First-principles data

When a neutral Se-on-Ga antisite (next to 1 Al and 3 Te) in GaAlTeSe in P3m1 (48-atom cell) is calculated with r2SCAN+D3(BJ), the mean radial shift ⟨Δr⟩ of the defect's first neighbours (negative if inward) is 0.190 Å and the largest host-atom relaxation distance is 0.583 Å.